Simulation summary

α-quartz SiO2 in P3221, P on Si's site next to a vacancy of O, charge +1, atom: Si with 3 O at 1.59 to 1.61 Å and 1 P at 2.42 Å, 1.2 Å from the defect by r2SCAN ΔSCF (remark: such values missed their lab check; the frozen core may make Si's shifts 10 to 20% too large) -> Si 2p core-electron binding energy shift (ΔCEBE) relative to the pristine lattice 1.10 eV, Si 2p BE shift due to initial-state effects, relative to the perfect lattice 1.56 eV, final-state relaxation contribution to the Si 2p BE shift from the perfect-lattice value -0.46 eV
In-Ga-Zn oxide (amorphous, 4:2:3 metal atomic ratio), O atom (bonded to 1 In and 2 Ga; 2.89 Å from the defect) at an O vacancy holding one H (charge +1; as H on metal; the missing O was bonded to 2 In and 2 Ga; nearest metals Ga at 1.8 Å, Ga at 2.1 Å, In at 2.5 Å, In at 2.5 Å and Zn at 3.2 Å) by LAK on r2SCAN geometries (remark: such values missed their lab check; a learned potential made the glass; the sign means little, as η is near 1) -> ¹⁷O quadrupole coupling C_Q (eQV_zz/h) 3.92 MHz
amorphous In-Zn-O with In:Zn = 1:3, O atom (bonded to 2 In and 1 Zn; to 3 In and 1 Zn without the defect; 3.66 Å from the defect) at interstitial H (charge -1; as a hydroxyl; nearest metals Zn at 2.4 Å, Zn at 2.4 Å, In at 2.5 Å, In at 2.6 Å and Zn at 3.4 Å) by r2SCAN meta-GGA (remark: such values missed their lab check; a learned potential made the glass; it may ionize in a larger cell; metals trap two of the electrons, and in HSE06 such forms are almost never as stable as charge +1) -> ¹⁷O quadrupole coupling C_Q (eQV_zz/h) 5.37 MHz, EFG tensor asymmetry 0.50
wurtzite BeO, Be-site In (In_{Be}), charge +1, no free-carrier scattering, 1e20 defects/cm³, averaged over directions by HSE06 (partly with r2SCAN force constants) + T-matrix and Boltzmann transport (remark: the same calculation in r2SCAN missed its lab check on dopants that give free carriers; from a small supercell, whose images affect the defect strongly) -> lattice thermal conductivity at 300 K with defect scattering from the mass difference only 192 W/m-K